Within r2SCAN on r2SCAN+rVV10 geometries, a C atom (in C3H9Si; bonded to 3 H and Si; one of 3 alike) of the adsorbed product of the step SiMe3(NMe2) → SiMe3* + NMe2* on bare α-Al2O3 (0001) substrate (adsorbed at an areal density of 0.73/nm²) (remark: the product may have lower forms) is found to have a Bader charge on C in the ground state of -0.74 e, a q_Bader(C) with the core hole (hole charge included) of -1.43 e, a screening electrons gained by the adsorbate with the core hole (Bader count, which overstates charge transfer) of 0.10 and a range of initial-state C 1s core-level shifts among like atoms (max − min) of 0.26 eV. Within r2SCAN on r2SCAN+rVV10 geometries, a C atom (bonded to H and 2 O) of intact adsorbed HCOOH on bare Ge(100), with buckled dimers (p(2×2)) (coverage 0.78 per nm²) (remark: less sure, as electrons probably drifted into a level that the hole pulls down) is found to have a q_Bader(C) with the core hole (hole charge included) of 0.41 e and a screening electrons gained by the adsorbate with the core hole (Bader count, which overstates charge transfer) of 0.73. A C atom (in a molecule with no bond to the surface; bonded to H, 2 C and Ru; C-C 1.42 Å, C-Ru 2.22 Å; one of 6 alike) of intact adsorbed (benzene)(1,3-cyclohexadiene)ruthenium on a-SiO2 functionalized with OH at 4.1 groups/nm² (adsorbed at an areal density of 0.69/nm²) was studied in r2SCAN on r2SCAN+rVV10 geometries (remark: one small patch, and a learned potential made the glass; the surface is metastable, as it has a lower form), where its Bader charge on C in the ground state equals -0.12 e, its q_Bader(C) with the core hole (hole charge included) equals -1.26 e, its screening electrons gained by the adsorbate with the core hole (Bader count, which overstates charge transfer) equals 0.07 and its range of initial-state C 1s core-level shifts among like atoms (max − min) equals 0.20 eV. Within r2SCAN on r2SCAN+rVV10 geometries, a C atom (bonded to 3 H and Si; one of 3 alike) of intact adsorbed SiMe3(OMe) on 0.25 ML O(fcc)/Ir(111)-(2×2) (adsorbed at an areal density of 0.98/nm²) (remark: a bond of the surface opens; the hole is probably overscreened in this small cell) is found to have a q_Bader(C) with the core hole (hole charge included) of -1.38 e and a screening electrons gained by the adsorbate with the core hole (Bader count, which overstates charge transfer) of 0.36. Within r2SCAN on r2SCAN+rVV10 geometries, a C atom (in C9H9O3Ru; bonded to O and Ru; one of 3 alike) of the adsorbed product of the step Ru(dmbd)(CO)3 → C9H9O3Ru* + H* (Ru(dmbd)(CO)3 dissociates at a C-H bond of one of the diene's methyls; dmbd = 2,3-dimethylbutadiene) on clean Ru(0001) (adsorbed at an areal density of 0.99/nm²) (remark: the product may have lower forms; a charge-transfer final state, so the main line may lie higher) is found to have a q_Bader(C) with the core hole (hole charge included) of 0.32 e and a screening electrons gained by the adsorbate with the core hole (Bader count, which overstates charge transfer) of 0.90. A C atom (in C5H4; bonded to 2 C, and to 2 Mo of the surface) of the adsorbed product of the step C5H5* → C5H4* + H* (earlier: Cp is adsorbed alone) on clean Mo(110) (adsorbed at an areal density of 0.89/nm²) was studied in r2SCAN on r2SCAN+rVV10 geometries (remark: the product may have lower forms), where its Bader charge on C in the ground state equals -0.34 e, its q_Bader(C) with the core hole (hole charge included) equals -1.18 e and its screening electrons gained by the adsorbate with the core hole (Bader count, which overstates charge transfer) equals 0.85. A C atom (bonded to 3 H and C) of intact adsorbed BuSH on a-HfO2 functionalized with OH at 6.7 groups/nm² (adsorbed at an areal density of 0.84/nm²) was studied in r2SCAN on r2SCAN+rVV10 geometries (remark: one small patch, and a learned potential made the glass), where its Bader charge on C in the ground state equals -0.05 e, its q_Bader(C) with the core hole (hole charge included) equals -1.12 e and its screening electrons gained by the adsorbate with the core hole (Bader count, which overstates charge transfer) equals 0.06. Within r2SCAN on r2SCAN+rVV10 geometries, a C atom (in C2H6N; bonded to 3 H and N; 1.3 Å above the adsorbate-free surface's top heavy atom) of the adsorbed product of the step SiMe3(NMe2) → SiMe3* + NMe2* on bare monoclinic ZrO2(-111) (coverage 0.75 per nm²) (remark: the product may have lower forms) is found to have a Bader charge on C in the ground state of 0.33 e, a q_Bader(C) with the core hole (hole charge included) of -0.78 e and a screening electrons gained by the adsorbate with the core hole (Bader count, which overstates charge transfer) of 0.21. C on Si's site next to P on Si's site in 4H-SiC (P63mc) (4H polytype, charge +1, on the Si site with 4 C at 1.88 to 1.89 Å) was studied in r²SCAN, where its QTAIM charge of a single C atom 1.0 Å away from the defect centre equals -1.68 e, its QTAIM charge of a single C atom 1.5 Å away from the defect centre equals 0.09 e, its q_Bader(C) averaged over 2 atoms 2.3 Å from the defect center equals -2.00 e, its q_Bader(C) averaged over 2 atoms 2.4 Å from the defect center equals -2.48 e, its q_Bader(Si) averaged over 2 atoms 2.6 Å from the defect center equals 2.71 e and its QTAIM charge of a single C atom 3.0 Å away from the defect centre equals -1.98 e. A C atom (in C2H5S; bonded to 3 H and C) of reacted EtSH (split into C2H5S (on N and Si) and H (on Si)) on bare (0001) β-Si3N4 (adsorbed at an areal density of 0.67/nm²) was studied in r2SCAN on r2SCAN+rVV10 geometries (remark: the surface is metastable, as it has a lower form; other products may be lower), where its Bader charge on C in the ground state equals -0.03 e, its q_Bader(C) with the core hole (hole charge included) equals -1.10 e and its screening electrons gained by the adsorbate with the core hole (Bader count, which overstates charge transfer) equals 0.20. A C atom (in C4H13N2Si; bonded to 3 H and N; C-N 1.45 Å) of reacted SiH(NMe2)3 (split into C4H13N2Si (on Si) and C2H6N (on Si)) on adsorbate-free Si(100) with buckled Si-Si dimers in a p(2×2) arrangement (adsorbed at an areal density of 0.85/nm²) was studied in r2SCAN on r2SCAN+rVV10 geometries (remark: other products may be lower), where its Bader charge on C in the ground state equals 0.34 e, its q_Bader(C) with the core hole (hole charge included) equals -0.76 e and its screening electrons gained by the adsorbate with the core hole (Bader count, which overstates charge transfer) equals 0.25. A C atom (bonded to O and W, and to Ti of the surface) of intact adsorbed W(CO)6 on bare, unpassivated (100) TiN (adsorbed at an areal density of 0.86/nm²) was studied in r2SCAN on r2SCAN+rVV10 geometries, where its Bader charge on C in the ground state equals 0.38 e, its q_Bader(C) with the core hole (hole charge included) equals -0.32 e and its screening electrons gained by the adsorbate with the core hole (Bader count, which overstates charge transfer) equals 1.09. A C atom (bonded to 4 C) of intact adsorbed dicobalt hexacarbonyl tert-butylacetylene on clean a-InGaZnO4 slab (adsorbed at an areal density of 0.86/nm²) was studied in r2SCAN on r2SCAN+rVV10 geometries (remark: one small patch, and a learned potential made the glass), where its Bader charge on C in the ground state equals 0.13 e, its q_Bader(C) with the core hole (hole charge included) equals -0.99 e and its screening electrons gained by the adsorbate with the core hole (Bader count, which overstates charge transfer) equals 0.07.